{"formula": "RhCu₃", "sg": "Cmmm, #65", "case": "(001) biaxial strain, ε = +1.5%", "xc": "PBE", "remark": "doubtful", "average in-plane normal stress (+ tensile, − compressive) [GPa]": 3.594}
{"formula": "BP", "sg": "P-6m2", "case": "+2% biaxial strain in the (0001) plane, other dimensions held", "xc": "rev-vdW-DF2", "average in-plane normal stress (+ tensile, − compressive) [GPa]": 9.295}